* the reaction HCOOH* → CHOH* + O* on Rh(211) precovered with 1.7 (EtCp) per nm², 1.78 nm² cell: rev-vdW-DF2 (remark: this method missed its lab check on clean surfaces' barriers; the clean surface's cell may differ in width) TS energy shift, covered minus clean surface, gas-referenced -0.05 eV
* reaction Ru(EtCp)(dmpd)* + O* → Ru(cyclo[C(CH2CH3)CCHCHCH])(dmpd)* + OH* on Ru(10-15) precovered with 5.9 O per nm², 1.69 nm² cell, dmpd: 2,4-dimethylpentadienyl: optB88-vdW//rev-vdW-DF2 (remark: the same calculation in rev-vdW-DF2 missed its lab check on clean surfaces' barriers; the barrier may be far too high, as the path may not begin at the reactant's lowest pose; the layer rearranges into a higher form than its reference, and a lower one may exist; the search may have missed a lower arrangement of the layer; the clean surface was searched harder than the layer; the clean surface's cell may differ in width; it binds differently on the clean surface) TS energy shift, covered minus clean surface, gas-referenced 1.96 eV
* elementary step Mo(acac)3* → Mo(CH₃C(O)CC(CH₃)O)(acac)2* + H* on Mo(110) with 24.0 B nm⁻² preadsorbed, 1.75 nm² cell, acac: acetylacetonate: rev-vdW-DF2 (remark: this method missed its lab check on clean surfaces' barriers; the search may have missed a lower arrangement of the layer; the clean surface was searched harder than the layer; it binds differently on the clean surface) TS energy shift, covered minus clean surface, gas-referenced 4.83 eV